DFT results

PBEsol on HSE06 geometries predicts that copper on the silicon site in 4H-carborundum (4H polytype, charge +1, spin 1, on the hexagonal site of Si, about C1 symmetry) has a total spin population on the C atoms of 1.41 electrons, a total spin population on the Cu atoms of 0.41 electrons and a total spin population on the Si atoms of 0.18 electrons.
DD-PBE0 on HSE06 geometries gives a complex of carbon on the oxygen site and phosphorus on the silicon site in quartz (silicon(IV) oxide) (P3₂21) (defect charge 0, electron spin 1/2, point symmetry ~C1) a total spin population on the C atoms of 0.80 electrons, a total spin population on the O atoms of 0.12 electrons, a total spin population on the P atoms of 0.06 electrons and a total spin population on the Si atoms of 0.02 electrons.
PBEsol on HSE06 geometries gives the oxygen–vacancy pair in cubic carbon (Fd3̄m) (-1 charge state, S = 3/2, symmetry close to Cs) (remark: the ground state is unsure) a total spin population on the C atoms of 2.85 electrons and a total spin population on the O atoms of 0.14 electrons.